{"formula": "Cu1 K2 Rb1 Si4", "sg": "Ama2", "xc": "r2SCAN", "ΔHf [eV/atom]": -0.10}
{"formula": "B2 C1 Ni2 Sr1", "sg": "I4/mmm", "xc": "r2SCAN", "mass density [g/cc]": 5.72, "cohesive energy (E_coh) [eV/atom]": 5.46, "total density of states (TDOS) at EF [per eV per atom]": 0.315}